Simulation summary

Formula; Case; Method; Remark; Result
F_N near the SiO2/GaN polar-face interfaces; 3.2 Å from the SiO2/Ga-face GaN(0001) interface (interface 1), on the GaN side; r2SCAN meta-GGA; "one site in one model; a metastable level in HSE06; its depth differs with its charge; the same calculation in HSE06 missed its lab check"; "(+2/+1) charge transition level above the VBM of GaN 2.11 eV; (+1/0) charge transition level above the VBM of GaN 1.76 eV"
nitrogen vacancy near the interface of (0001)-oriented GaN with Al2SiO5; GaN (0001) Ga-face against Al2SiO5, interface 1, 1.5 Å into GaN, site bonded to 4 Ga; HSE06 hybrid DFT; "one site in one model; the defect moves or rebonds away from this site; this method missed its lab check"; "(+1/-1) charge transition level above the VBM of GaN 3.10 eV; trap depth below the GaN conduction band edge, +1/-1 transition 0.11 eV; ε(+1/-1) − E_VBM, a-Al2SiO5 3.89 eV; separation between the amorphous Al2SiO5 conduction-band edge and the +1/-1 trap level, EC − Et 1.83 eV"